Simulation summary

Compound & Case & Method & Remark & Result \\
\hline
amorphous Ni$_{50}$Ta$_{50}$ with one Ta atom replaced by Ir & mean value over the sites sampled & r²SCAN & not checked against measurements; a learned potential made the glass; only 2 sites gave a value; sites were chosen for an easy hop of the host's atom & binding energy to a neighbouring Ta vacancy (positive if they attract) -0.46 eV; barrier to hop into a neighbouring Ta vacancy 0.93 eV \\
amorphous Ta$_4$N with one Ta atom replaced by Rh & mean value over the sites sampled & PBEsol on r2SCAN geometries & not checked against measurements; a learned potential made the glass; sites were chosen for an easy hop of the host's atom & binding energy to a neighbouring Ta vacancy (positive if they attract) -0.05 eV; barrier to hop into a neighbouring Ta vacancy 1.38 eV; activation energy of the vacancy hop relative to Ta's own (barrier difference less binding) 0.57 eV \\
Ir on Ta's site in amorphous Ta40W35Si25 & mean over sites & PBEsol on r2SCAN geometries & not checked against measurements; a learned potential made the glass; only 2 sites gave a value; sites were chosen for an easy hop of the host's atom & binding energy to a neighbouring Ta vacancy (positive if they attract) -0.06 eV; barrier to hop into a neighbouring Ta vacancy 0.99 eV; activation energy of the vacancy hop relative to Ta's own (barrier difference less binding) 0.18 eV \\
Ru on Ta's site in amorphous Ta40W35Si25 & mean over sites & PBEsol on r2SCAN geometries & not checked against measurements; a learned potential made the glass; only 2 sites gave a value; sites were chosen for an easy hop of the host's atom & binding energy to a neighbouring Ta vacancy (positive if they attract) -0.13 eV; barrier to hop into a neighbouring Ta vacancy 1.11 eV; activation energy of the vacancy hop relative to Ta's own (barrier difference less binding) 0.36 eV \\